Calculated properties

| formula | symmetry | case | functional | remark | result |
|---|---|---|---|---|---|
| hcp K | P63/mmc | - | DFT (LDA) | doubtful: it includes the strain energy of another functional's geometry | energy relative to the bcc structure 1.10 meV/atom |
| Ti<sub>2</sub>SiGe | Pmmm | strained +2.25% in shear between [001] and [010] | PET-OMat-S (machine-learned potential) | - | energy relative to the unstrained cell -0.024 meV/atom; shear stress -0.088 GPa |
| Ru<sub>2</sub>CoRh | Pmm2 | - | PET-OMat-S (machine-learned potential) | not the ground state; without LO-TO splitting | top optical phonon 253 cm-1 |
| Na<sub>2</sub>H<sub>3</sub>CO<sub>4</sub>F | P2<sub>1</sub>/m | (010)-plane biaxial strain: -2% | vdW-DF-cx | - | mean electron mass 0.61 m_e |
| Ta<sub>3</sub>Si<sub>4</sub>As<sub>2</sub> | C222 | - | DFT-PBEsol | - | volume 14.9 Å³/atom |
| MgHgO<sub>10</sub> | C2/m | - | DFT-PBEsol | - | density 4.766 g/cm³; mean distance to the nearest neighbour 1.656 Å; lattice constant a 7.310 Å; lattice constant b 5.421 Å; lattice constant c 6.942 Å; β of the conventional cell 102.9 ° |
| Mn<sub>3</sub>Co | P4/mmm | (001)-plane biaxial strain: +1% | DFT-PBE | doubtful | net moment 1.46 μB/atom |
| VPtS4 | C2/m | constrained to the VPtSe4 lattice | optB88-vdW | - | net moment 0.19 μB/atom |
| TaNb<sub>5</sub>C<sub>5</sub> | Cm | - | PET-OMat-S (machine-learned potential) | - | lowest optical phonon at the zone centre (negative if imaginary) 148.7 cm⁻¹ |
| Zr12MnCoTe4 | P-62m | - | SevenNet-0 (machine-learned potential) | - | bulk modulus 99 GPa |
| Al<sub>2</sub>PAs | P-4m2 | - | DFT-PBE | without LO-TO splitting | top optical phonon 406 cm-1 |
| Si<sub>2</sub>GeSn | Cm | - | GFN1-xTB (tight binding) | - | volume 24.6 Å³/atom |
| Zr<sub>2</sub>TiN<sub>3</sub> | P2<sub>1</sub>/m | (010)-plane biaxial strain: +1% | DFT-r2SCAN | - | calculated band gap 0.00 eV |
| full-Heusler FeCo<sub>2</sub>In | - | +2% [111] uniaxial strain, lateral dimensions fixed | PET-OMat-S (machine-learned potential) | - | energy relative to the unstrained cell 4.220 meV/atom; uniaxial stress, positive in tension 4.895 GPa |
| CuAgCl<sub>2</sub> | P4/mmm | - | DFT-PBE | - | elastic constant C44 7.12 GPa; Poisson's ratio (Hill average) 0.442; longitudinal speed of sound in a polycrystal 3.306 km/s; transverse speed of sound in a polycrystal 1.064 km/s; elastic Debye temperature 133.4 K |
| CuPt-type InGaP<sub>2</sub> | - | under biaxial strain of +2% in the (0001) plane, other dimensions fixed | DFT (LDA) | - | energy relative to the unstrained cell 10.17 meV/atom; mean in-plane stress, positive in tension 3.442 GPa |